r²SCAN+rVV10 with HSE06 band edges run on trigonal Te, carbon substitutional (C_Te) (remark: an unsure finite-size correction; a charge may not be stable; this method missed its lab check on levels) finished: no-phonon line energy for hole trapping by the defect in charge state -2 = 0.36 eV
HSE06 run on rutile GeO₂, interstitial chromium (Crᵢ) (remark: a lower state may be missing; this method missed its lab check on levels) finished: no-phonon line energy for hole trapping by the defect in charge state +2 = 3.09 eV, relaxation energy E_rel (hole capture, initial charge +2) = 2.00 eV, mean energy of the phonons coupled to hole capture by a centre of charge +2 = 57 meV, lower bound on the electron–phonon coupling strength (Huang–Rhys S) for hole capture at defect charge +2 = 35.1, classical NMP hole-capture barrier (initial charge state +2) = 0.15 eV, peak photon energy emitted if hole capture by the +2 charge state is radiative = 1.09 eV
HSE06 run on rhombohedral AlF₃, boron on the aluminum site (B_Al) finished: no-phonon line energy for electron trapping by the defect in charge state +1 = 8.77 eV, relaxation energy E_rel (electron capture, initial charge +1) = 2.50 eV, mean phonon energy of the q → q − 1 electron-capture transition with q = +1 = 66 meV, Huang–Rhys factor S (lower bound, electron capture, q = +1) = 37.7, classical barrier for electron capture by multiphonon emission at a center of charge +1 = 3.93 eV, E_em (radiative e⁻ capture, initial charge +1) = 6.27 eV
HSE06 run on Al₇BN₈ in Cm, tantalum on the aluminum site (Ta_Al), ordered alloy, Wyckoff position 4b, coordinated by 4 N at an average distance of 1.90 Å finished: no-phonon line energy for hole trapping by the defect in charge state +1 = 3.20 eV, relaxation energy E_rel (hole capture, initial charge +1) = 1.29 eV, mean energy of the phonons coupled to hole capture by a centre of charge +1 = 70 meV, lower bound on the electron–phonon coupling strength (Huang–Rhys S) for hole capture at defect charge +1 = 18.4, classical NMP hole-capture barrier (initial charge state +1) = 0.71 eV, peak photon energy emitted if hole capture by the +1 charge state is radiative = 1.91 eV
HSE06 run on α-quartz SiO₂, copper on the silicon site (Cu_Si) (remark: this method missed its lab check on levels) finished: no-phonon line energy for hole trapping by the defect in charge state -2 = 4.30 eV, relaxation energy E_rel (hole capture, initial charge -2) = 1.00 eV, mean energy of the phonons coupled to hole capture by a centre of charge -2 = 100 meV, lower bound on the electron–phonon coupling strength (Huang–Rhys S) for hole capture at defect charge -2 = 10.0, classical NMP hole-capture barrier (initial charge state -2) = 2.75 eV, peak photon energy emitted if hole capture by the -2 charge state is radiative = 3.31 eV
r²SCAN with HSE06 band edges run on 3C-SiC in F-43m, Cd on C's site (remark: a lower state may be missing; an unsure finite-size correction) finished: no-phonon line energy for hole trapping by the defect in charge state +2 = 1.15 eV, relaxation energy E_rel (hole capture, initial charge +2) = 0.21 eV, mean energy of the phonons coupled to hole capture by a centre of charge +2 = 69 meV, classical NMP hole-capture barrier (initial charge state +2) = 1.03 eV, emission linewidth at room temperature for hole capture by the +2 charge state = 0.31 eV
r²SCAN+rVV10 with HSE06 band edges run on 2H-WSe₂ in P6₃/mmc, iron on the tungsten site (Fe_W) (remark: this method missed its lab check on levels) finished: no-phonon line energy for hole trapping by the defect in charge state -1 = 0.77 eV, relaxation energy E_rel (hole capture, initial charge -1) = 0.01 eV, emission linewidth at room temperature for hole capture by the -1 charge state = 0.05 eV
HSE06 run on GeSi₃ in P-4m2, rhodium on the silicon site (Rh_Si), ordered alloy, 4-fold Si-coordinated 1c site, mean host bond length 2.36 Å (remark: this method missed its lab check on levels) finished: no-phonon line energy for electron trapping by the defect in charge state +1 = 0.49 eV
r²SCAN with HSE06 band edges run on Si₂ON₂ in Cmc2₁, lead on the silicon site (Pb_Si) finished: no-phonon line energy for hole trapping by the defect in charge state -2 = 3.69 eV, relaxation energy E_rel (hole capture, initial charge -2) = 1.66 eV, mean energy of the phonons coupled to hole capture by a centre of charge -2 = 39 meV, classical NMP hole-capture barrier (initial charge state -2) = 0.62 eV, emission linewidth at room temperature for hole capture by the -2 charge state = 0.75 eV
DD-RSH-CAM run on Al₇ScN₈ in Cm, interstitial phosphorus (Pᵢ), ordered alloy (remark: a lower state may be missing; this method missed its lab check on levels) finished: no-phonon line energy for hole trapping by the defect in charge state -1 = 4.11 eV, relaxation energy E_rel (hole capture, initial charge -1) = 1.54 eV, peak photon energy emitted if hole capture by the -1 charge state is radiative = 2.57 eV, emission linewidth at room temperature for hole capture by the -1 charge state = 0.75 eV
r²SCAN with HSE06 band edges run on PbZrO3 in Pbam, Be on Pb's site, on the 4g site with 4 O neighbours at a mean 2.50 Å (remark: a lower state may be missing; may be too deep) finished: no-phonon line energy for hole trapping by the defect in charge state -2 = 3.27 eV, relaxation energy E_rel (hole capture, initial charge -2) = 0.71 eV, mean energy of the phonons coupled to hole capture by a centre of charge -2 = 43 meV, lower bound on the electron–phonon coupling strength (Huang–Rhys S) for hole capture at defect charge -2 = 16.7, classical NMP hole-capture barrier (initial charge state -2) = 2.30 eV, emission linewidth at room temperature for hole capture by the -2 charge state = 0.50 eV
HSE06 run on hexagonal GaN, tungsten on the gallium site (W_Ga) finished: no-phonon line energy for electron trapping by the defect in charge state +3 = 1.75 eV, relaxation energy E_rel (electron capture, initial charge +3) = 0.58 eV, mean phonon energy of the q → q − 1 electron-capture transition with q = +3 = 91 meV, Huang–Rhys factor S (lower bound, electron capture, q = +3) = 6.3, classical barrier for electron capture by multiphonon emission at a center of charge +3 = 0.59 eV, E_em (radiative e⁻ capture, initial charge +3) = 1.17 eV
DD-RSH-CAM run on ferroelectric LiNbO3 in R3c, interstitial P (remark: a lower state may be missing; this method missed its lab check on levels) finished: no-phonon line energy for hole trapping by the defect in charge state +2 = 5.07 eV, relaxation energy E_rel (hole capture, initial charge +2) = 0.76 eV, mean energy of the phonons coupled to hole capture by a centre of charge +2 = 101 meV, lower bound on the electron–phonon coupling strength (Huang–Rhys S) for hole capture at defect charge +2 = 7.5, classical NMP hole-capture barrier (initial charge state +2) = 6.15 eV, peak photon energy emitted if hole capture by the +2 charge state is radiative = 4.32 eV
r²SCAN with HSE06 band edges run on ZrHfO₄ in P-1, interstitial iron (Feᵢ), ordered alloy (remark: a lower state may be missing) finished: no-phonon line energy for hole trapping by the defect in charge state +1 = 3.19 eV, relaxation energy E_rel (hole capture, initial charge +1) = 1.50 eV, emission linewidth at room temperature for hole capture by the +1 charge state = 0.74 eV
HSE06 run on cubic BAs in F-43m, nickel on the boron site (Ni_B) (remark: this method missed its lab check on levels) finished: no-phonon line energy for electron trapping by the defect in charge state 0 = 1.21 eV, relaxation energy E_rel (electron capture, initial charge 0) = 0.16 eV, mean phonon energy of the q → q − 1 electron-capture transition with q = 0 = 67 meV, Huang–Rhys factor S (lower bound, electron capture, q = 0) = 2.4, classical barrier for electron capture by multiphonon emission at a center of charge 0 = 1.74 eV, E_em (radiative e⁻ capture, initial charge 0) = 1.05 eV
HSE06 run on wurtzite AlN, cerium on the aluminum site (Ce_Al) (remark: not checked against measurements) finished: no-phonon line energy for electron trapping by the defect in charge state +1 = 3.08 eV, relaxation energy E_rel (electron capture, initial charge +1) = 0.75 eV, mean phonon energy of the q → q − 1 electron-capture transition with q = +1 = 91 meV, Huang–Rhys factor S (lower bound, electron capture, q = +1) = 8.2, classical barrier for electron capture by multiphonon emission at a center of charge +1 = 1.81 eV, E_em (radiative e⁻ capture, initial charge +1) = 2.33 eV